SCAN+rVV10 run on hexagonal Hf4ZnInC2 (No. 187) finished: average DOS within approximately ±0.4 eV of the Fermi level = 0.455 states/eV per atom
HSE06 run on rhombohedral ordered Zr0.4Ti0.6C (No. 166) finished: average DOS within approximately ±0.4 eV of the Fermi level = 0.107 states/eV per atom
PBEsol run on tetragonal Al4SnGeTe2 (No. 82) finished: mean atomic volume = 28.3 Å³/atom
HSE06 run on monoclinic MgIrP (No. 14) finished: average DOS within approximately ±0.4 eV of the Fermi level = 0.132 states/eV per atom
PBEsol run on Ti3Nb2Al2C3 (R3m) finished: average DOS within approximately ±0.4 eV of the Fermi level = 0.347 states/eV per atom
r2SCAN run on Rb2LiAlH6 (Fm-3m), (110) surface, 5.6 Å film finished: surface energy γ = 0.37 J m-2
r2SCAN+D3(BJ)+SOC run on tetragonal Zr2Ta2Rh (No. 139) finished: formation energy from the elements = -0.34 eV/atom
PBEsol run on tetragonal V2MnRu3 (No. 123) (remark: not the ground state) finished: formation energy from the elements = -0.16 eV/atom
r2SCAN run on ZrTi2In5 (I4/mmm), neutral In vacancy (next to 6 In, 4 Ti and 2 Zr), 32-atom cell, from the pure elements finished: ΔE_f = 1.88 eV
r2SCAN run on tetragonal YRhAl5 (No. 123), neutral He(i), 56-atom host supercell, chemical potentials taken from the elemental phases finished: ΔE_f = 1.36 eV
r2SCAN+rVV10 run on tetragonal ZrTiPt2Si2 (No. 115), N(Si) (site 2 of 2), 1/8 substitution finished: computed E_gap (HOMO-LUMO) = 0.000 eV
HSE06 run on rhombohedral antimony (No. 166), Sc(Sb), 6.25% Sc doping finished: average DOS within approximately ±0.4 eV of the Fermi level = 0.115 states/eV per atom